Computed values

Crystal; Space group; System; Theory; Remark; Result
tetragonal BaCu₈As₄; I4/m; relaxed using the r2SCAN functional; LAK; -; "ballistic conductance per unit area across the (001) plane 0.467 ×10¹⁵ S/m²; ballistic conductance per unit area across the (100) plane 0.234 ×10¹⁵ S/m²; ballistic conductance per unit area across the (110) plane 0.239 ×10¹⁵ S/m²; ballistic conductance per unit area across the (101) plane 0.453 ×10¹⁵ S/m²; ballistic conductance per unit area across the (111) plane 0.439 ×10¹⁵ S/m²"
wurtzite ZnO with Na on 4.17% of the cation sites and compensating vacancies on 2.08% of the O sites; -; 0 GPa, Zn₄₆Na₂O₄₇ quasirandom supercell, single configuration, one polar domain; LDA; not checked against measurements; "piezoelectric modulus e33 1.29 C/m2; piezoelectric modulus e31 -0.66 C/m2; piezoelectric modulus e15 -0.50 C/m2; e31,f -1.36 C/m2"
dissociative attachment process e + ZrH₂F₂ → H + ZrHF₂⁻ in the gas phase; -; -; CCSD(T)//ωB97X-D3(BJ); not checked against measurements; E_th (thermochemical, 0 K) 2.22 eV
cubic Mo (molybdenum); Im3̄m; decohesion at a (110) layer of sulfur atoms substituting for molybdenum, Γ_S = 3.56 nm⁻² (1 per 4 primitive 2D cells), cell charge q = 0, cleaved between atomic planes spaced by 2.23 Å; r2SCAN; not checked against measurements; Griffith work of fracture after relaxation (both fracture surfaces together) 4.37 J m⁻²
gaseous C6F5; -; name: pentafluorophenyl radical; ωB97M-V//ωB97X-D3(BJ); -; anion relaxation energy (E_relaxed − E_neutral geometry) -0.34 eV
am-InGaZnO₄; -; "Ga atom (bonded to 4 O; 3.60 Å from the defect) at an O vacancy holding two H (charge 0; as two H on metals; the missing O was bonded to 2 In, 1 Ga and 1 Zn; nearest metals In at 2.1 Å, Zn at 2.2 Å, Ga at 2.3 Å, In at 2.6 Å and Zn at 3.0 Å)"; LAK on r2SCAN geometries; "such values missed their lab check; a learned potential made the glass"; ⁷¹Ga quadrupole coupling constant (C_Q) 7.4 MHz
gas-phase ion-pair production with cation rearrangement (e⁻ + TiH₂Cl → TiH₂⁺ + Cl⁻ + e⁻); -; -; B2GP-PLYP-D3(BJ)//ωB97X-D3(BJ); not checked against measurements; E_th (thermochemical, 0 K) 8.02 eV
N₂H₄(a) → NH₂NH(a) + H(a) on the Ir(211) facet; -; -; optB88-vdW//rev-vdW-DF2; not checked against measurements; Δ_rE for separately adsorbed species -0.48 eV
zinc-blende GaAs; F-43m; interstitial Mg, charge +2, no free-carrier scattering, 1e20 defects/cm³; HSE06 (partly with r2SCAN force constants) + T-matrix and Boltzmann transport; "the same calculation in r2SCAN missed its lab check on dopants that give free carriers; the defect's scattering is probably a little low"; "mean defect-induced phonon scattering rate at 0.5 THz 0.0063 ns⁻¹; mean defect-induced phonon scattering rate at 1 THz 0.15 ns⁻¹; mean defect-induced phonon scattering rate at 1.5 THz 1.6 ns⁻¹; mean defect-induced phonon scattering rate at 2 THz 21 ns⁻¹; mean defect-induced phonon scattering rate at 3 THz 60 ns⁻¹; mean defect-induced phonon scattering rate at 4 THz 64 ns⁻¹"
amorphous InGaZnO_x (In/Ga/Zn molar ratio 3/2/1); -; "O atom (bonded to 1 In, 1 Ga and 1 Zn; 2.84 Å from the defect) at an O vacancy holding two H (charge 0; as two H on metals; the missing O was bonded to 2 In and 1 Zn; nearest metals In at 2.0 Å, Zn at 2.3 Å, In at 2.4 Å, Ga at 2.8 Å and Ga at 3.4 Å)"; HSE06 on r2SCAN geometries; "such values missed their lab check; a learned potential made the glass"; ¹⁷O quadrupole coupling C_Q (eQV_zz/h) 4.51 MHz
amorphous InGaZnO_x (In/Ga/Zn molar ratio 2/3/1); -; In atom (bonded to 6 O at 2.12 to 2.25 Å), quenched sample no. 1, free of defects; r2SCAN with semicore states; "such values missed their lab check, which had only other elements; a learned potential made the glass"; ¹¹⁵In NQCC (C_Q) 141 MHz
W(NtBu)2(NMe2)2 adsorbed on bare Ru(0001); -; coverage 0.63 per nm², reacted: split into WC10H24N3 (on Ru) and C2H6N (on Ru), 1 W-N bond opened; r2SCAN+rVV10; "this method missed its lab check; other products may be lower"; reactive adsorption energy from the gas (negative if exothermic) -4.10 eV
gas-phase DEA process e⁻ + Bi(SiH₃) → Bi + SiH₃⁻; -; -; CCSD(T)//ωB97X-D3(BJ); not checked against measurements; E_th (thermochemical, 0 K) 0.47 eV
the aqueous oxidation of the Ge-Si bond of GeH(GeH3)(SiH3)-SiH3 (a cluster model of SiGe) by HO2⁻; -; 3 further explicit waters, etchant at 1 mol/L, multistep oxidation; ωB97M-V/C-PCM//B3LYP-D4; "this method missed its lab check; ωB97M-V's barriers for Ge and SiGe are far above those from measured etch rates"; "overall free-energy barrier ΔG‡ (25 °C, largest climb from the reactants or any earlier minimum) 39.6 kJ mol⁻¹; log10 k (Eyring, per bond, k in s⁻¹, 25 °C, 1 M etchant) 5.8"
monoclinic (P21/c) ZrO2 with Be on 3.12% of the cation sites and compensating vacancies on 1.56% of the O sites; -; clamped to the polar phase's (111) plane at +2% biaxial strain, in its own lowest orientation, one quasi-random Zr31BeO63 cell; r2SCAN+rVV10; -; "average Bader charge per Be atom 1.76 e; average Bader charge per Zr atom 2.68 e; average Bader charge per O atom -1.35 e"
amorphous In-Ga-Zn oxide (In:Ga:Zn = 1:3:6); -; "O atom (bonded to 1 Ga and 2 Zn; 2.18 Å from the defect) at interstitial H (charge -1; as a hydroxyl; nearest metals Zn at 2.4 Å, Zn at 2.4 Å, In at 2.6 Å, Zn at 2.7 Å and Zn at 2.7 Å)"; LAK on r2SCAN geometries; "such values missed their lab check; a learned potential made the glass; metals trap two of the electrons, and in HSE06 such forms are almost never as stable as charge +1"; ¹⁷O quadrupole coupling C_Q (eQV_zz/h) 3.69 MHz
non-crystalline In-Ga oxide of metal composition In:Ga = 1:1; -; "In atom (bonded to 7 O; 3.38 Å from the defect) at interstitial H (charge +1; as a hydroxyl; nearest metals In at 2.6 Å, In at 2.7 Å, In at 2.7 Å, In at 3.0 Å and Ga at 3.0 Å)"; r2SCAN; "such values missed their lab check, which had only other elements; a learned potential made the glass; includes a lasting rearrangement of the glass"; "¹¹⁵In NQCC (C_Q) 168 MHz; electric field gradient asymmetry parameter 0.67"
gaseous GaH3(OMe2); -; name: (dimethyl ether)trihydridogallium; ωB97X-D3(BJ); -; ZPE 2.805 eV
the reaction W(CH3)3(CH)* → W(CH3)2(CH)* + CH3* on W(110); -; -; rev-vdW-DF2; this method puts whole depositions too far uphill; Δ_rE for separately adsorbed species -0.74 eV
the reaction TiCpCl2* + AlH3Cl* → TiHCpCl2* + AlH2Cl* on Al-terminated Al3Ti(110); -; -; optB88-vdW//rev-vdW-DF2; this method puts whole depositions too far uphill; Δ_rE for separately adsorbed species -0.21 eV
otherwise clean Ge(001)-2×1 in which the first atom's dimer partner is one B atom; -; reaction Cl* + H* → HCl(g) (recombinative desorption) at neighbouring atoms of two dimers in one row (Ge-Cl and Ge-H), surface cell area 2.56 nm²; r2SCAN+rVV10; this method missed its lab check on barriers; "forward activation energy 1.66 eV; reverse reaction barrier relative to the adsorbed product state 0.10 eV; effective energy barrier including the desorption step (largest climb from any state to any later state) 1.80 eV"
gas-phase protolysis Cu(acac)2 + HCOOH → Cu(HCOO)(acac) + Hacac; -; Hacac: acetylacetone (enol), acac: acetylacetonate; ωB97X-D3(BJ); -; "entropy change of the reaction at 298 K and 1 bar 15.8 J/(mol K); reaction zero-point energy change ΔE_ZPE 0.6 kJ mol⁻¹"
clean m-HfO₂(1̄11); -; etch step CH3Cl(g) → CH3 (on 1 O) + Cl (on 1 Hf) (CH3Cl breaking its C-Cl bond), surface unit cell of 1.31 nm²; ωB97M-V//r2SCAN+rVV10; not checked against measurements; "activation energy from the adsorbed state 1.46 eV; transition state energy with respect to the separated reactants 0.66 eV; reverse barrier 2.68 eV; largest cumulative energy rise between any state and a later one on the reaction pathway 1.46 eV"
amorphous InGaZnO_x (In/Ga/Zn molar ratio 10/1/1); -; "O atom (bonded to 4 In; 3.84 Å from the defect) at interstitial H (charge +1; as a hydroxyl; nearest metals In at 2.5 Å, In at 2.6 Å, In at 2.6 Å, In at 2.9 Å and In at 3.1 Å)"; r2SCAN; "such values missed their lab check; a learned potential made the glass; the sign means little, as η is near 1"; "¹⁷O quadrupole coupling C_Q (eQV_zz/h) 2.28 MHz; electric field gradient asymmetry parameter 0.94"
Ge-Ge bond cleavage in GeH₂(GeH₃)-GeH₃ (a cluster model of germanium) by HF₂⁻ in aqueous solution; -; adduct-free direct pathway, 1 M etchant, 3 added explicit waters; ωB97M-V/SMD//B3LYP-D4; this method missed its lab check; "E_elec(RC) rel. to isolated reactants -22.6 kJ mol⁻¹; electronic energy of the transition state relative to the separated reactants (Ge-F forms, Ge-Ge breaks and H transfer) 102.2 kJ/mol; electronic energy change from the isolated reactants to the product complex -16.6 kJ mol⁻¹"
Si-O bond-breaking step in wet etching of low-k OSG (modeled by the Si(CH₃)₂F-OSiH₃ cluster) by HF plus H₃O⁺ in water; -; microsolvated by 3 additional H2O, c(preassociated etchant) = 1 mol/L, direct path without an adduct; r2SCAN-D4/SMD//B3LYP-D4; this method missed its lab check; "complexation free energy at 25 °C (reactant complex minus separated reactants) 28.8 kJ mol⁻¹; relative Gibbs energy of the TS at 25 °C (Si-F formation, Si-O cleavage and 3 H transfers, separated reactants = 0) 87.3 kJ mol⁻¹; relative Gibbs energy of the post-reaction complex (25 °C, separated reactants as zero) 22.3 kJ mol⁻¹"
cubic Cu (copper); Fm3̄m; bound vacancy–fluorine pair, equilibrium vacancies, 1 bar F₂, compound formation excluded; r2SCAN+rVV10 on rescaled r2SCAN geometries; "not checked against measurements; it has a very soft mode at the vacancy, so its vibrations are rough; beyond the dilute limit, so only a formal value"; "log₁₀ c_eq (dissolved F atoms per host atom, T = 100 °C) 7.8; log₁₀ c_eq (dissolved F atoms per host atom, T = 400 °C) 3.5; log₁₀ c_eq (dissolved F atoms per host atom, T = 800 °C) 1.6"
the gas-phase dissociative ionization e⁻ + Ir(CO)(NH3) → Ir(CO) + NH3⁺ + 2 e⁻; -; -; ωB97M-V//ωB97X-D3(BJ); not checked against measurements; E_th (thermochemical, 0 K) 11.88 eV
one Bi atom on free-standing monolayer 1H-NbS2 with one S vacancy in the upper face; -; -; RPBE on rev-vdW-DF2 geometries; the same calculation in r2SCAN+rVV10 missed its lab check; "maximum binding energy over all sites, relative to the free atom (positive = bound) 2.07 eV; energy at the top of the pass-through barrier, relative to the atom far from the sheet 2.46 eV; energy relative to an adatom on the pristine sheet at its deepest site -0.17 eV; energy of the penetration transition state referenced to the adatom on the pristine sheet 4.37 eV"
wurtzite zinc monoxide; -; N at an interstitial site, charge +2, spin 1/2, about Cs symmetry, nucleus: O with 4 Zn at 1.93 to 1.98 Å, 4.17 Å from the atom with the most spin, mean of 2 alike; PBEsol on HSE06 geometries; this charge is never the stable one; "¹⁷O isotropic hyperfine coupling constant -3.47 MHz; axial component of the ¹⁷O hyperfine tensor, (A∥ − A_iso)/2 -1.04 MHz; spin-up minus spin-down electron count in the atom's Voronoi cell 0.006 electrons"
Hf(NMe2)4 adsorbed on Si0.5Ge0.5(100), with OH on each dimer's Si and H on its Ge, on alternate sides of the row; -; intact molecule, surface coverage 0.82 nm^-2; rev-vdW-DF2//r2SCAN+rVV10; "not checked against measurements; one random arrangement of the alloy; at best metastable, as a reacted form is lower in r2SCAN+rVV10"; adsorbate binding energy E_b (more negative = stronger binding) -1.04 eV
the reaction Al(N(CH3)2)3Cl* → Al(N(CH3)2)2Cl* + N(CH3)2* on Al-terminated θ-CuAl2(001); -; -; RPBE//rev-vdW-DF2; -; activation energy (E_a) relative to the adsorbed reactant state 0.51 eV